Task: estimate the PBEsol result for CdSnSiGeO7 (P1).
Answer: energy of mixing from CdSnGe2O7 and CdSnSi2O7 in the C2 structure 1.919 meV/atom